Calculated properties

## plutonium diantimonide (PuSb2) (Cmce, No. 64), (1 1 0)-oriented surface, 8.6 Å film
GGA-PBEsol results
density of electronic states g(E) within roughly 0.4 eV on either side of the Fermi level: 2.462 states/eV per atom
spin polarization P close to the Fermi level: 86.52 %
maximum local spin moment: 5.061 μ_B

## Ti4CoNiAl5 (Pm, No. 6)
r²SCAN results
density of electronic states g(E) within roughly 0.4 eV on either side of the Fermi level: 0.553 states/eV per atom
Voigt–Reuss–Hill shear modulus: 79.25 GPa
polycrystalline Young's modulus (Hill): 196.3 GPa
E_mix (ref. Ti4Co2Al5 and Ti4Ni2Al5, both P2/m): -2.990 meV per atom
Poisson's ratio (Voigt–Reuss–Hill average): 0.238
polycrystalline longitudinal sound velocity: 7.257 km s⁻¹

## Nb3B2 (P4/mbm, No. 127), Se_B defect, 1 in 12
GGA-PBEsol results
density of electronic states g(E) within roughly 0.4 eV on either side of the Fermi level: 0.314 states/eV per atom

## Ga3AlNAs3 (Pmm2, No. 25)
GGA-PBEsol results
density of electronic states g(E) within roughly 0.4 eV on either side of the Fermi level: 0.047 states/eV per atom

## Zr6SiSb2 (P31m)
GGA-PBEsol results
density of electronic states g(E) within roughly 0.4 eV on either side of the Fermi level: 0.625 states/eV per atom

## Zr6CoSi2 (P31m, No. 157), O_i⁰ defect, 27-atom cell
r²SCAN results
density of electronic states g(E) within roughly 0.4 eV on either side of the Fermi level: 0.874 states/eV per atom

## ordered IrGa0.2Al0.8 (P4/mmm, No. 123), Ga_Al⁰ defect (site 2 of 2), 40-atom cell
GGA-PBEsol results
density of electronic states g(E) within roughly 0.4 eV on either side of the Fermi level: 0.391 states/eV per atom

## Sr2Au4Ga3Ge (C222), In substituting for Ga (4-fold site), 1 in 9
LDA results
density of electronic states g(E) within roughly 0.4 eV on either side of the Fermi level: 0.417 states/eV per atom